According to rev-vdW-DF2, the reaction C2H4* → 2 CH2* on Mo/N-terminated β-Mo2N(001) (remark: not checked against measurements) has an energy change of the surface reaction, each species adsorbed on its own of 0.05 eV.
According to r2SCAN+rVV10, a rearranged form of amorphous Si3N4 with NH2 and NH, after replacing 0.9 NH2 per nm² by Br (1.16 nm² cell) (remark: one patch of a glass that a learned potential made) has a highest occupied energy level in the top half of the slab with respect to vacuum of -5.40 eV and a LUMO level of the upper half of the slab relative to vacuum of -1.10 eV.